Compound	Space group	Case	Method	Remark	Result
Sr3Au2Sn2	C2/m	(001) surface, 15.1 Å film	optPBE-vdW	-	vacuum work function 3.46 eV
MnMoAs	-	(110) thin film, film thickness ~8 Å, plane indexed on the ordered lattice, Fe replacing the outermost Mn atoms	HSE12s	doubtful: this k-mesh is coarse for a metal	vacuum work function 4.36 eV
calcium tungstate	No. 15	antimony substituting for tungsten (SbW), substitution level 1/4	LMBJ	-	cell spin magnetic moment 1 μB; maximum local spin moment 0.386 μB
yttrium iodide	-	atomically thin sheet	HSE06 hybrid DFT	-	computed width of the largest electronic gap close to EF 4.157 eV; computed E_gap (HOMO-LUMO) 4.157 eV
Co₂WTiSi₄	No. 10	-	r2SCAN meta-GGA	-	V/N 13.0 Å^3/atom
FeMnCr₆	No. 123	-	r2SCAN meta-GGA	doubtful	electronic density of states near the Fermi level (within about 0.4 eV) 0.765 states/eV per atom; degree of spin polarisation around EF 14.89 %; maximum local spin moment 3.438 μB
BaSrGeO4	P21/m	La substituting for Ba, 25% La	DFT-LDA	-	computed E_gap (HOMO-LUMO) 0.000 eV
calcium hydride fluoride	No. 216	-	r2SCAN0	-	E_onset (α = 10 μm⁻¹) 7.555 eV; reflectance (589 nm) 4.929 %; refractive index at 589 nm 1.571; extinction coefficient k at 589 nm 0.000; refractive index at 193 nm 1.803; extinction coefficient k at 193 nm 0.000